First-principles data

CuRuNbTa [P2/m] was studied in PBEsol, where its calculated band gap equals 0.00 eV.
InNaSe2 [P-3m1] (under biaxial strain of -3% in the (0001) plane) was studied in r2SCAN+rVV10, where its calculated band gap equals 1.57 eV.
Within DD-r2SCANH, 33R-SiC (under biaxial strain of -1% in the (11-20) plane) is found to have a calculated band gap of 3.07 eV. As measured, unstrained SiC (33R, R3m) has a band gap of 3.0 eV (4.2 K).
Within r2SCAN-L, Nb2Pb [I4/mmm] is found to have a calculated band gap of 0.00 eV.
Pd8TeS [P-4] (under biaxial strain of -1.6% in the (001) plane) was studied in HSE12s, where its calculated band gap equals 0.00 eV.
Within HSE06, Fe3VZr2 [R-3m] (under 16 GPa pressure) (remark: doubtful) is found to have a calculated band gap of 0.00 eV.
InYN2 [P3m1] was studied in PBEsol, where its calculated band gap equals 0.53 eV.
SrBa3AsSbBr2 [Pm] was studied in HSE06, where its calculated band gap equals 1.58 eV.